1. Ta2Al3C4 in P63/mmc: DFT-PBEsol density of electronic states g(E) within roughly 0.4 eV on either side of the Fermi level 0.141 states/eV per atom
2. Fe2PtPd in P4/mmm, no. 123, spin-unpolarized: DFT-r2SCAN density of electronic states g(E) within roughly 0.4 eV on either side of the Fermi level 1.996 states/eV per atom